SiSbCl (P3m1) was studied in r2SCAN+rVV10 (remark: doubtful), where its density of states within about 0.2 eV of the Fermi energy equals 0.197 states/eV per atom.

CuRuMo2 (P4mm) (fixed Ti2RuCu cell) was studied in DFT-LDA, where its density of states within about 0.2 eV of the Fermi energy equals 1.051 states/eV per atom and its average band velocity magnitude at EF equals 2.506 10⁵ m/s.

Within PBE+D3(BJ), WZrS3Se (P3m1) (-2.4% biaxial strain in the (0001) plane) (remark: doubtful) is found to have a density of states within about 0.2 eV of the Fermi energy of 0.224 states/eV per atom.

Ge3C (P3m1) was studied in RPBE, where its density of states within about 0.2 eV of the Fermi energy equals 0.166 states/eV per atom.

HgZnF3 (R-3c) was studied in DFT (r2SCAN), where its density of states within about 0.2 eV of the Fermi energy equals 0.472 states/eV per atom.

Within DFT (PBE), half-Heusler BiPtLu (F-43m) is found to have a density of states within about 0.2 eV of the Fermi energy of 0.063 states/eV per atom.

Within DFT (r2SCAN), NaWO2 (R-3m) is found to have a density of states within about 0.2 eV of the Fermi energy of 0.214 states/eV per atom and an average band velocity magnitude at EF of 7.433 10⁵ m/s.

Within PBEsol+U+D3(BJ), VRuBi2O6 (P4/mmm) (remark: doubtful) is found to have a density of states within about 0.2 eV of the Fermi energy of 0.426 states/eV per atom, a spin polarization P close to the Fermi level of 65.86 % and a maximum local spin moment of 1.259 Bohr magnetons.

AlCo (C2/m) ((010)-plane biaxial strain: +2%) was studied in DFT (PBEsol), where its density of states within about 0.2 eV of the Fermi energy equals 0.781 states/eV per atom, its spin polarization P close to the Fermi level equals -18.83 % and its maximum local spin moment equals 0.364 Bohr magnetons.

Within DFT (PBE), RuZrPb2O6 (Pmm2) is found to have a density of states within about 0.2 eV of the Fermi energy of 0.295 states/eV per atom, a spin polarization P close to the Fermi level of -51.23 % and a maximum local spin moment of 1.337 Bohr magnetons.

β-AlNi was studied in DFT-LDA, where its density of states within about 0.2 eV of the Fermi energy equals 0.393 states/eV per atom and its average band velocity magnitude at EF equals 7.599 10⁵ m/s.

Within DFT (PBEsol), Fe3Co3Ga2C (P4mm) (+1% biaxial strain in the (001) plane) is found to have a density of states within about 0.2 eV of the Fermi energy of 0.695 states/eV per atom, a spin polarization P close to the Fermi level of -57.46 % and a maximum local spin moment of 2.480 Bohr magnetons.

B2 AgMg (Pm-3m) was studied in DFT (PBE), where its density of states within about 0.2 eV of the Fermi energy equals 0.288 states/eV per atom and its average band velocity magnitude at EF equals 12.63 10⁵ m/s.

Within DFT-LDA, an ultrathin sheet of ReSSe is found to have a density of states within about 0.2 eV of the Fermi energy of 0.306 states/eV per atom.

Within DFT-LDA, TiMoN2 (P-6m2) is found to have a density of states within about 0.2 eV of the Fermi energy of 0.363 states/eV per atom and an average band velocity magnitude at EF of 2.125 10⁵ m/s.

Within DFT (r2SCAN), Mo2Ti2CN (I-4m2) ((100)-plane biaxial strain: +2.4%) is found to have a density of states within about 0.2 eV of the Fermi energy of 0.745 states/eV per atom, a strain energy Es of 15.69 meV per atom and a ⟨σ∥⟩ (tension positive) of 8.358 GPa.

ordered K0.5Na0.5TaS3 (P4/mmm) (4 GPa) was studied in DFT (PBE) (remark: doubtful), where its density of states within about 0.2 eV of the Fermi energy equals 0.297 states/eV per atom.

In2Ni3S2 shandite was studied in DFT-LDA, where its density of states within about 0.2 eV of the Fermi energy equals 0.448 states/eV per atom.

Within MS2, 3R-NbS2 is found to have a density of states within about 0.2 eV of the Fermi energy of 0.851 states/eV per atom and an average band velocity magnitude at EF of 2.435 10⁵ m/s.

HfSiP2I2 (Pm) (at 0.5 GPa) was studied in LDA+SOC, where its density of states within about 0.2 eV of the Fermi energy equals 0.192 states/eV per atom.

Within DFT (PBEsol), AlRuSc2O6 (C2/m) (12 GPa) is found to have a density of states within about 0.2 eV of the Fermi energy of 0.312 states/eV per atom.

Within DFT (r2SCAN), Ru3LaSi2 (P6/mmm) ((0001)-plane biaxial strain: +1.5%) is found to have a density of states within about 0.2 eV of the Fermi energy of 0.772 states/eV per atom.

Within DFT (PBE), PbSi3C2Ge2 (P3m1) is found to have a density of states within about 0.2 eV of the Fermi energy of 0.175 states/eV per atom.

Within PBE+rVV10L, FeCd2ClBr5 (P3m1) ((0001)-plane biaxial strain: -2.25%) is found to have a density of states within about 0.2 eV of the Fermi energy of 0.367 states/eV per atom, a spin polarization P close to the Fermi level of -100 % and a maximum local spin moment of 3.497 Bohr magnetons.

Within DFT-LDA, B2 W0.5Mo0.5 is found to have a density of states within about 0.2 eV of the Fermi energy of 0.533 states/eV per atom and a relative energy E_rel (reference: Cmm2 structure) of -6.4 meV per atom.

Hf5CB4 (R-3m) was studied in DFT (PBE), where its density of states within about 0.2 eV of the Fermi energy equals 0.476 states/eV per atom.

Within DFT (PBEsol), CuCo3 (P-6m2) is found to have a density of states within about 0.2 eV of the Fermi energy of 0.981 states/eV per atom, an average band velocity magnitude at EF of 2.791 10⁵ m/s, a spin polarization P close to the Fermi level of -65.59 %, a maximum local spin moment of 1.551 Bohr magnetons, an unscreened plasma energy averaged over polarisation directions of 5.741 eV and an in-plane Drude plasma frequency of 5.989 eV.

BiAgNi3 (P-6m2) (fixed Ni3InBi cell) was studied in r2SCAN+rVV10, where its density of states within about 0.2 eV of the Fermi energy equals 0.723 states/eV per atom.

Within DFT (r2SCAN), A15 PbNb3 (remark: doubtful: the average over energy may be far from the value at the Fermi level itself, and can even change the other way) is found to have a density of states within about 0.2 eV of the Fermi energy of 1.294 states/eV per atom.

Within DFT (PBEsol), Ta2Si (I4/mcm) is found to have a density of states within about 0.2 eV of the Fermi energy of 0.553 states/eV per atom.

Within DFT (r2SCAN), ordered Hf0.25Ti0.75Si0.5Ge0.5 (Pm) (ε_[100] = -3.6%, uniaxial) is found to have a density of states within about 0.2 eV of the Fermi energy of 0.263 states/eV per atom, a strain energy Es of 17.57 meV per atom and an axial stress under uniaxial loading (tensile positive) of -9.781 GPa.

Within DFT (r2SCAN), Hf2ZrNbN4 (Pmm2) is found to have a density of states within about 0.2 eV of the Fermi energy of 0.317 states/eV per atom.